monolayer SnSe2 on a polar monolayer of α-In2Se3-type In2S3, 1×1 on 1×1 cells, the polar layer strained to fit, as the polar layer's dipole switches from away from SnSe2 to toward it; rev-vdW-DF2 (remark: not checked against measurements); area-normalized energy change: 1.02 meV/Å^2; change in the vacuum electrostatic potential offset V<sub>top</sub> − V<sub>bottom</sub>: 2.759 V; change in the atom-averaged electrostatic potential difference V(SnSe<sub>2</sub>) − V(polar layer): 1.322 V
monolayer H-MoTe2 on a polar monolayer of α-In2Se3, 2×2 on √3×√3 cells, rotated by 30°, the polar layer strained to fit, as the polar layer's dipole switches from away from H-MoTe2 to toward it; r²SCAN+rVV10 (remark: not checked against measurements; rough, as the gap is nearly or fully closed); area-normalized energy change: 1.36 meV/Å^2; change in the valence band offset (H-MoTe2's edge minus the polar layer's): -1.011 eV; change in the conduction band offset (H-MoTe2's edge minus the polar layer's): -0.935 eV; change in the mean electrostatic potential at H-MoTe2's atoms relative to the polar layer's: 0.955 V
1L-SnS<sub>2</sub> on polar 1L-Ga<sub>2</sub>S<sub>3</sub> (α-In<sub>2</sub>Se<sub>3</sub> type), 1×1-on-1×1 interface, polar layer strained to the common lattice, its dipole toward SnS<sub>2</sub> relative to its dipole pointing away; r²SCAN+rVV10 (remark: not checked against measurements); area-normalized energy change: 0.52 meV/Å^2; change in the vacuum electrostatic potential offset V<sub>top</sub> − V<sub>bottom</sub>: 3.024 V; change in the valence band discontinuity ΔE<sub>v</sub> (SnS<sub>2</sub> minus polar layer): -1.512 eV; CBO change (SnS<sub>2</sub> minus polar layer): -1.618 eV; change in the atom-averaged electrostatic potential difference V(SnS<sub>2</sub>) − V(polar layer): 1.486 V
monolayer HfSe2 on a polar monolayer of α-In2Se3-type Ga2Se3, 1×1 on 1×1 cells, the polar layer strained to fit, as the polar layer's dipole switches from away from HfSe2 to toward it; optB86b-vdW (remark: not checked against measurements; rough, as the gap is nearly or fully closed); area-normalized energy change: 0.51 meV/Å^2; change in the valence band discontinuity ΔE<sub>v</sub> (HfSe<sub>2</sub> minus polar layer): -0.808 eV; CBO change (HfSe<sub>2</sub> minus polar layer): -0.705 eV; change in the atom-averaged electrostatic potential difference V(HfSe<sub>2</sub>) − V(polar layer): 0.813 V
MoS<sub>2</sub>/α-In<sub>2</sub>Se<sub>3</sub> heterostructure (monolayer on polar monolayer), √7×√7 on 2×2 cells, rotated by 19°, the polar layer strained to fit, as the polar layer's dipole switches from away from MoS2 to toward it; HSE06-D3(BJ) on r²SCAN+rVV10 geometries (remark: not checked against measurements); area-normalized energy change: 1.33 meV/Å^2; change in the vacuum electrostatic potential offset V<sub>top</sub> − V<sub>bottom</sub>: 2.535 V
1L-GaTe (GaSe type) on polar 1L α-In<sub>2</sub>Se<sub>3</sub>, 1×1 on 1×1 cells, the polar layer strained to fit, as the polar layer's dipole switches from away from GaSe-type GaTe to toward it; optB86b-vdW (remark: not checked against measurements); area-normalized energy change: 2.08 meV/Å^2; change in the vacuum electrostatic potential offset V<sub>top</sub> − V<sub>bottom</sub>: 1.995 V; change in the mean electrostatic potential at GaSe-type GaTe's atoms relative to the polar layer's: 0.895 V
1L-MoS<sub>2</sub> on polar 1L-Ga<sub>2</sub>S<sub>3</sub> (α-In<sub>2</sub>Se<sub>3</sub> type), 2×2 on √3×√3 cells, rotated by 30°, the polar layer strained to fit, as the polar layer's dipole switches from away from MoS2 to toward it; HSE06-D3(BJ) on r²SCAN+rVV10 geometries (remark: not checked against measurements); area-normalized energy change: 0.58 meV/Å^2; change in the vacuum electrostatic potential offset V<sub>top</sub> − V<sub>bottom</sub>: 3.164 V
monolayer PtSe2 on a polar monolayer of CuInP2Se6, √3×√3 on 1×1 cells, rotated by 30°, the polar layer strained to fit, as the polar layer's dipole switches from away from PtSe2 to toward it; r²SCAN+rVV10 (remark: not checked against measurements); area-normalized energy change: -1.05 meV/Å^2; change in the vacuum electrostatic potential offset V<sub>top</sub> − V<sub>bottom</sub>: 0.677 V; change in the valence band discontinuity ΔE<sub>v</sub> (PtSe<sub>2</sub> minus polar layer): -0.289 eV; CBO change (PtSe<sub>2</sub> minus polar layer): -0.364 eV; change in the atom-averaged electrostatic potential difference V(PtSe<sub>2</sub>) − V(polar layer): 0.308 V